Calculated properties

* La6SbBi5 (C2/m): r2SCAN distance from antimony to the closest atom in its first coordination shell 3.297 Å, longest Sb–X distance (X = first-shell neighbor) 3.297 Å
* Y5Ga4 (C2/m): r2SCAN mean density of states in a window of roughly ±0.2 eV centred on EF 0.638 states/eV per atom
* Mn2NiPd (P4/nmm): PET-OMat-S (machine-learned potential) (remark: not the ground state) GH 60.60 GPa, E_Hill 164.2 GPa, C11 281.6 GPa, C12 117.1 GPa, C13 169.5 GPa, C33 224.8 GPa
* BiNiBaO6 (P312): SevenNet-0 (machine-learned potential) K0 79 GPa
* AgLaCaSe3 (P21/m): PET-MAD-S 1.6 (machine-learned potential) (remark: without LO-TO splitting) highest Γ-point phonon frequency 185 1/cm
* Os3W (Pmmn): HSE06 mean density of states in a window of roughly ±0.2 eV centred on EF 0.630 states/eV per atom
* Pb2Se3 (R-3c), -0.5% (0001) biaxial strain: LDA calculated band-gap energy 0.00 eV
* ZrSe2O6 (P-3m1), +3% (0001) biaxial strain: HSE06+D3 (remark: doubtful: it relaxed to a cell whose proportions differ from the given one's by over 8%) calculated smallest direct gap 5.424 eV, hole effective mass (harmonic mean over directions) 1.682 m₀, ΔE vs. the undeformed cell 15.94 meV/atom, average in-plane stress (σxx + σyy)/2 (tensile > 0) 5.116 GPa
* GaRhV6 (Pm-3): PBEsol (remark: without LO-TO splitting) highest Γ-point phonon frequency 291 1/cm
* InTlHf2Sc4 (P4/mmm): r2SCAN mean density of states in a window of roughly ±0.4 eV centred on EF 0.947 states/eV per atom
* Hg2ZnS2Se (Cmc21): WC (remark: doubtful: the gap is so narrow that the bands may be crossed or inverted) calculated smallest direct gap 0.059 eV
* Sr2NiO2Br2 (I4/mmm), spins alternating (001) planes: rev-vdW-DF2 lattice constant a 3.907 Å, c lattice constant 17.95 Å, theoretical density 5.160 g/cc, average nearest-neighbor distance 2.474 Å